Simulation summary

the gas-phase dissociative ionization e⁻ + SnH2(SiH3) → SnH2 + SiH3⁺ + 2 e⁻
functional: ωB97M-V//ωB97X-D3(BJ)
remark: not checked against measurements
thermochemical onset at 0 K: 9.72 eV

the gas-phase dissociative electron attachment e⁻ + Pd(allyl)(OH) → Pd(allyl) + OH⁻
functional: ωB97M-V//ωB97X-D3(BJ)
remark: not checked against measurements
thermochemical onset at 0 K: 1.52 eV

gas-phase ion-pair formation e⁻ + Ge2 → Ge⁺ + Ge⁻ + e⁻, parent molecule: digermanium
functional: r²SCAN-D4//ωB97X-D3(BJ)
remark: not checked against measurements
thermochemical onset at 0 K: 9.48 eV

gas-phase dissociative ionization e⁻ + PH2(NHMe) → PH2 + NHMe⁺ (rearranged) + 2 e⁻
functional: r²SCAN-D4//ωB97X-D3(BJ)
remark: not checked against measurements
thermochemical onset at 0 K: 8.95 eV

the gas-phase dissociative ionization e⁻ + CHF2CHF2 → CHF2CHF + F⁺ + 2 e⁻, parent molecule: 1,1,2,2-tetrafluoroethane
functional: r²SCAN-D4//ωB97X-D3(BJ)
thermochemical onset at 0 K: 22.44 eV

the gas-phase ion-pair formation e⁻ + SiMe2Br → SiMe2⁺ + Br⁻ + e⁻
functional: CCSD(T)//ωB97X-D3(BJ)
remark: not checked against measurements
thermochemical onset at 0 K: 7.61 eV

the gas-phase dissociative ionization e⁻ + Sn(tBu)(NMe2)3 → Sn(tBu)(NMe2)2⁺ + NMe2 + 2 e⁻
functional: ωB97M-V//ωB97X-D3(BJ)
remark: not checked against measurements
thermochemical onset at 0 K: 8.44 eV

the gas-phase dissociative electron attachment e⁻ + TiCpCl3 → TiCl3⁻ + Cp
functional: ωB97M-V//ωB97X-D3(BJ)
remark: not checked against measurements
thermochemical onset at 0 K: 0.77 eV